At the HSE06 level, TlBe2CrF8 in R-3, no. 148 shows a largest absolute integrated magnetization in any Cr atomic sphere of 2.44 μ_B.